Simulation summary

Bi3NiO6 (space group P-1); r2SCAN+U+rVV10; density: 8.80 g/cm³; energy above competing phases: 43 meV/atom
GeSe2S (space group P21/c); r²SCAN; density: 3.96 g/cm³; energy above competing phases: 37 meV/atom; cohesive energy: 3.20 eV/atom
Ni2TaSi (space group P63/mmc, #194); r²SCAN; density: 10.93 g/cm³; energy above competing phases: 103 meV/atom; cohesive energy: 6.01 eV/atom; states at Fermi level: 0.53 per eV per atom
ZnInGeN3 (space group P3m1, #156); r²SCAN; density: 6.20 g/cm³; energy above competing phases: 262 meV/atom; cohesive energy: 3.68 eV/atom; states at Fermi level: 0.06 per eV per atom